Q: What does HSE06 give for Cu replacing Ga, plus added H, near the interface of an amorphous Al2O3 layer on amorphous InGaZnO4 (1.9 Å into the a-InGaZnO4 from interface 1) (remark: one site in one model; includes a wider rearrangement of the stack; its depth differs with its charge; not checked against measurements)?
A: The binding energy (positive if bound) relative to interstitial H 4.7 Å into the amorphous InGaZnO4, Fermi level at the VBM of amorphous InGaZnO4 is -0.90 eV.